Simulation summary

[r2SCAN+rVV10] monolayer NbOBr2 in the NbOI2 structure, at +2% strain along the metal-oxygen chain axis with the other axis held, relaxed from a polar start (remark: not checked against measurements): σ_2D along the metal–oxygen chains (tensile > 0) = 1.92 N/m, σ^2D along the halogen-bridged axis (positive if tensile) = 0.10 N/m
[r²SCAN] non-crystalline In2O3, In atom (neighbours O at 2.02, 2.05, 2.06 and 2.10 Å; nearest metal In at 3.20 Å; 2.22 Å from the defect) at an O vacancy (charge +2; the missing O was bonded to 3 In; nearest metals In at 2.2 Å, In at 2.4 Å, In at 2.6 Å, In at 3.0 Å and In at 3.4 Å) (remark: not checked against measurements; a learned potential made the glass; without the cell's charged background, about 0.2 eV higher per unit of positive charge; with the core hole its sign may differ): initial-state In 1s core-level binding energy shift relative to the In average in the defect-free film = 0.60 eV, In 1s BE shift (initial state only, same atom, defective minus pristine) = 0.57 eV